First-principles data

crystal	space group	case	functional	result
defect chalcopyrite Al2HgTe4	-	-	r2SCAN+rVV10 and r2SCAN	C11 49.2 GPa; C12 21.7 GPa; C13 28.3 GPa; C33 49.3 GPa; C44 26.7 GPa; C66 23.2 GPa
LaPS	Pnma	-	HSE06 + spin-orbit coupling	intrinsic Seebeck coefficient at 600 K -487 μV K⁻¹; intrinsic Seebeck coefficient at 900 K -339 μV K⁻¹
InGaS3	P61	-	r2SCAN	In-projected mean phonon frequency 118 cm⁻¹; Ga-projected mean phonon frequency 182 cm⁻¹; S-projected mean phonon frequency 251 cm⁻¹
Mg2PdO4	Imma	at 300 K	r2SCAN	percentage ratio of third-order to harmonic forces under classical thermal sampling 15; percentage contribution of four-phonon processes to the scattering of heat-carrying phonons 3; percentage contribution of tunneling to thermal conductivity 1